Calculated properties

Task: estimate the DFT (PBEsol) result for rhombohedral Zn3Al [R-3m].
Answer: atomic volume 14.7 Å³ per atom

Q: What does DFT (r2SCAN) give for monoclinic Al4GeO8 [C2/m]?
A: The mean Al–neighbor distance (4 nearest neighbors) is 1.826 Å.

Q: What does GW (G0W0 from PBEsol) give for triclinic MgCd4Se4S [P1]?
A: The calculated electronic band gap is 1.73 eV.

Q: What does DFT (PBEsol) give for AlSb (+1.5% (110) biaxial strain)?
A: The strain energy is 4.332 meV per atom and the average in-plane normal stress (+ tensile, − compressive) is 1.587 GPa.

Task: estimate the hybrid DFT (HSE06) result for tetragonal Mn2Co4In3Ga3 [I4/mmm].
Answer: calculated electronic band gap 0.00 eV

Task: estimate the DFT (r2SCAN) result for triclinic Sr2TlInBr2Cl4 [P1] (remark: doubtful: two programs disagree under PBEsol).
Answer: hole eff. mass (directional harmonic avg.) 3.353 m₀

Task: estimate the DFT (PBEsol) result for rhombohedral KHI2 [R-3m].
Answer: electron effective mass 0.45 m₀

Task: estimate the r2SCAN-L result for half-Heusler ZrCoAs (+2.4% (001) biaxial strain, out-of-plane dimension fixed).
Answer: strain energy 19.34 meV per atom and average in-plane normal stress (+ tensile, − compressive) 7.783 GPa

Task: estimate the BEEF-vdW result for orthorhombic TaNb2Au6In3 [Cmmm].
Answer: formation energy from the elements -0.04 eV/atom

Q: What does TPSS give for Rb2PdClF2Br [Amm2] (remark: doubtful: it includes the strain energy of another functional's geometry)?
A: The mixing enthalpy with respect to Amm2 Rb2PdF3Br and Amm2 Rb2PdCl3Br is 11.75 meV per atom.

Q: What does MS2 give for TiPtAuAg [I-4m2]?
A: The density of states within about 0.2 eV of the Fermi energy is 0.649 states/eV per atom and the ⟨vF⟩ is 1.987 10⁵ m/s.

Q: What does DFT (r2SCAN) give for YScCu2Ga2 [P-3m1]?
A: The density of states within about 0.2 eV of the Fermi energy is 0.382 states/eV per atom.